Calculated properties

* 2H-SiC, Pt at the Si position (PtSi): the study of a defect in DD-RSH-CAM (with r²SCAN's lattice and size correction) defect's donor level by DD-RSH-CAM, below the conduction-band bottom 2.27 eV, defect's acceptor level by DD-RSH-CAM, above the valence-band top 1.86 eV, defect's deepest level by DD-RSH-CAM, from the nearer band edge 1.58 eV
* ordered MgTe₀.₅Se₀.₅ (R3m), In at the Mg position (InMg): the study of a defect in DD-RSH-CAM (with r²SCAN+rVV10's lattice and size correction) defect's donor level by DD-RSH-CAM, below the conduction-band bottom 0.59 eV, defect's acceptor level by DD-RSH-CAM, above the valence-band top 2.77 eV, defect's deepest level by DD-RSH-CAM, from the nearer band edge 0.59 eV
* 4H-ZnS, O interstitial (Oᵢ): the study of a defect in DD-RSH-CAM (with r²SCAN's lattice and size correction) defect's donor level by DD-RSH-CAM, below the conduction-band bottom 3.38 eV, defect's acceptor level by DD-RSH-CAM, above the valence-band top 2.85 eV, defect's deepest level by DD-RSH-CAM, from the nearer band edge 1.27 eV
* monoclinic As₂Se₃, Ag interstitial (Agᵢ): the study of a defect in DD-RSH-CAM (with r²SCAN+rVV10's lattice and size correction) defect's donor level by DD-RSH-CAM, below the conduction-band bottom 0.33 eV, defect's acceptor level by DD-RSH-CAM, above the valence-band top 1.92 eV, defect's deepest level by DD-RSH-CAM, from the nearer band edge 0.33 eV